DFT results

amorphous InGaZnO4 of low density (5.24 g/cm³), Ga atom (bonded to 4 O; 2.39 Å from the defect) at an O vacancy holding two H (charge +2; as one H on metal and a hydroxyl; the missing O was bonded to 2 In and 2 Zn; nearest metals Zn at 1.9 Å, Zn at 2.0 Å, In at 2.3 Å, In at 2.7 Å and Ga at 3.5 Å) / r2SCAN meta-GGA (remark: such values missed their lab check; a learned potential made the glass) / C_Q(⁷¹Ga) 13.2 MHz / quadrupolar asymmetry 0.45